DFT results

Formula & Symmetry & System & Method & Substitution energy [eV] \\
\hline
Ti$_{2}$TaB$_{6}$ & P6/mmm & gallium substitutional on boron (Ga$_\text{B}$), sublattice concentration 1/18 & HSE06 & 4.18 \\